{"formula": "NiRhF₆", "sg": "#148", "xc": "HSE", "remark": "doubtful", "computed maximum gap around the Fermi energy [eV]": 2.013}
{"formula": "spinel zinc gallate", "case": "Re(Zn), 1 of 4 replaced", "xc": "DFT-LDA", "computed maximum gap around the Fermi energy [eV]": 2.333, "computed energy gap between occupied and unoccupied states [eV]": 0.000}